rev-vdW-DF2 run on BHN(CH3)2 adsorbed on Mo(321) (remark: this method missed its lab check) finished: ΔE_form (ref. BH3(g), NH3(g), CH4(g), H2(g)) = -1.82 eV
optB88-vdW//rev-vdW-DF2 run on CH3C(O)O/Ru(10-11) (remark: the same calculation in rev-vdW-DF2 missed its lab check) finished: E_form (ref. CH4(g), H2O(g), H2(g)) = 0.65 eV
HSE06 run on low-density a-InGaZnO4 (5.53 g/cm³) with interstitial F, fluoride site at q = -1, bond lengths F–Zn 2.01 Å and F–In 2.06 Å, E_F at the CBM, referenced to ½F2 (remark: a learned potential made the glass; not checked against measurements; one site in one model) finished: E_form, charge state -1 = -3.83 eV
rev-vdW-DF2 run on RhCl/Rh(211) (remark: this method missed its lab check) finished: formation energy relative to Rh(s), HCl(g) and H2(g) = -1.17 eV